DFT results

[r2SCAN meta-GGA] α-Al2O3 (R-3c), Pt_Al, site fraction 1/16: total spin magnetic moment of the cell = 0.999 Bohr magnetons, largest local spin magnetic moment μ_spin = 0.631 Bohr magnetons
[DFT (PBEsol)] Sr3V2O8 (R-3m), Mo substituting for V, 1 in 4: total spin magnetic moment of the cell = 1 Bohr magnetons
[SOGGA] Al4CO4 (Cmc2_1), Ti_Al (site 2 of 3), site fraction 1/24: total spin magnetic moment of the cell = 0.993 Bohr magnetons, largest local spin magnetic moment μ_spin = 0.808 Bohr magnetons
[r2SCAN+D3(BJ)] CuAsF5 (C2/c), S_F (next to 1 As), site fraction 1/20 (remark: not the ground state; doubtful): total spin magnetic moment of the cell = 5 Bohr magnetons
[r2SCAN meta-GGA] chalcopyrite AgGaS2, Sc_Ag, site fraction 1/16 (remark: doubtful: the moment doesn't fit the electron count, so bands are partly filled on this k-mesh): total spin magnetic moment of the cell = 1.75 Bohr magnetons, largest local spin magnetic moment μ_spin = 0.689 Bohr magnetons
[DFT (PBEsol)] Ba3MnSn2O9 (P-3m1), Bi_Sn, site fraction 1/4: total spin magnetic moment of the cell = 6.92 Bohr magnetons, largest local spin magnetic moment μ_spin = 2.741 Bohr magnetons
[N12-SX] Ga4Al4P7As (P1), neutral H interstitial, 32-atom cell (remark: doubtful): total spin magnetic moment of the cell = 0.000 Bohr magnetons, largest local spin magnetic moment μ_spin = 0.000 Bohr magnetons
[r2SCAN+D4] 21R-SiC, Bi_Si (site 2 of 7), x_Bi = 14.3%: total spin magnetic moment of the cell = 1 Bohr magnetons, largest local spin magnetic moment μ_spin = 0.481 Bohr magnetons
[r2SCAN meta-GGA] BaTl2Cr2O8 (R-3m), neutral O_i, 26-atom supercell: total spin magnetic moment of the cell = 2 Bohr magnetons, largest local spin magnetic moment μ_spin = 1.528 Bohr magnetons
[SCAN+rVV10] lithium niobite (LiNbO2), Pb_Nb, site fraction 1/8 (remark: doubtful: the moment doesn't fit the electron count, so bands are partly filled on this k-mesh): total spin magnetic moment of the cell = 0.874 Bohr magnetons, largest local spin magnetic moment μ_spin = 0.133 Bohr magnetons
[N12] SnPt4S10 (P-1), Fe_Pt (site 2 of 2), site fraction 1/8: total spin magnetic moment of the cell = 1.998 Bohr magnetons, largest local spin magnetic moment μ_spin = 1.640 Bohr magnetons
[DFT (PBEsol)] BaB6 (Pm-3m), Cl substituting for B, 2.08% Cl (remark: doubtful): total spin magnetic moment of the cell = 0.296 Bohr magnetons, largest local spin magnetic moment μ_spin = 0.015 Bohr magnetons